First-principles data

compound, symmetry, case, method, average electron effective mass [m_e], lab value
beta-MgCl2, P-3m1, +1% biaxial strain in the (0001) plane, DFT (LDA), 0.35, -
Cd1 Mg1 Se4 Zn2, Pm, -, DFT-PBE, 0.11, -
Ba3ZrTi2O9, P4/mmm, -, revPBE, 0.67, -
Ca1 Hf2 O6 Sr1, P4/mmm, -, DFT-r2SCAN, 0.50, -
O6 Pb2 Sn1 Ti1, P4mm, -, DFT-PBE, 0.46, -
Ge5 N8 Si1, Pm, under 20 GPa pressure, PBE+D3(BJ), 0.33, -
cubic ZrO2, Fm-3m, -, DFT-PBE, 0.82, -
Al2AsSb, Cm, Cm order with 61% unlike pairs, DFT-PBE, 0.11, -
Hf1 O7 Sr3 Ti1, I4mm, -, DFT-r2SCAN, 0.72, -
C3 Si1, Imm2, under uniaxial strain of +2% in the [100] direction, DFT-PBEsol, 0.41, -
pyrite-type SnO2, Pa-3, under 8 GPa pressure, DFT-PBE, 0.15, SnO2 (P42/mnm) at ambient pressure: electron mass 0.3 m_e (density-of-states)
antifluorite Li2Te, Fm-3m, -, DFT-PBE, 0.36, -